Calculated properties

r²SCAN run on In7GaTe8 (C2), neutral Te-site vacancy (site 4 of 4), 32-atom cell, from the pure elements (remark: doubtful: it includes the strain energy of another functional's geometry) finished: E_f = 1.43 eV
GGA-PBEsol run on CaPdGa2Ge (I4mm) finished: formation energy per atom = -0.64 eV/atom
SCAN0 run on chalcostibite copper antimony disulphide, Ti dopant on a Cu site, 25% Ti (remark: doubtful: the run may have ended in a false, metastable or unconverged electronic or spin state) finished: calculated electronic gap between occupied and empty levels = 0.000 eV, total spin magnetic moment of the cell = 0.250 Bohr magnetons, maximum atom-resolved spin moment = 0.294 Bohr magnetons
HSE06+D3(BJ) run on Sr2TeBr2 (P-3m1) finished: calculated largest eigenvalue gap in the neighborhood of the Fermi level = 3.743 eV, calculated electronic gap between occupied and empty levels = 3.743 eV
GGA-PBEsol run on Ti3Au4Al(100) slab (I4/mmm), 4.4 Å film finished: work function Φ = 4.44 eV
HSE06+D3(BJ) run on W2Mo3S4Se6 (Cm) (remark: doubtful: it includes the strain energy of another functional's geometry) finished: formation energy per atom = -0.83 eV/atom
vdW-DF-cx run on LiFeO3 (P1), Mn dopant on a Fe site (site 2 of 2), 1 in 6 (remark: not the ground state; doubtful: the moment doesn't fit the electron count, so bands are partly filled on this k-mesh) finished: calculated electronic gap between occupied and empty levels = 0.000 eV
BEEF-vdW run on CoNiZn2(110) slab (Fm-3m), 8.0 Å film finished: average DOS within approximately ±0.2 eV of the Fermi level = 0.852 states/eV per atom, spin polarization near EF = -28.23 %, maximum atom-resolved spin moment = 1.243 Bohr magnetons
mBEEF run on La2Ir4ZnGe3 (P-4m2), neutral Ir-site vacancy (site 1 of 3), 30-atom cell finished: average DOS within approximately ±0.4 eV of the Fermi level = 0.551 states/eV per atom
HSE run on Sr4Sn4O11 (Pm) finished: unit-cell parameter a = 5.779 Å, unit-cell parameter b = 7.865 Å, c-axis length = 5.815 Å, interaxial angle β in the conventional cell = 90.22 degrees
Stillinger-Weber (force field) run on CdHg2Zn2S5 (R3m) finished: C44 = 26.48 GPa, ν (Hill average) = 0.328, longitudinal sound speed in the polycrystalline material = 4.575 km s⁻¹, polycrystalline transverse sound velocity = 2.315 km s⁻¹, ΘD (elastic) = 272.5 K
LAK run on Ni6In2N (Fm-3m) finished: average DOS within approximately ±0.4 eV of the Fermi level = 0.558 states/eV per atom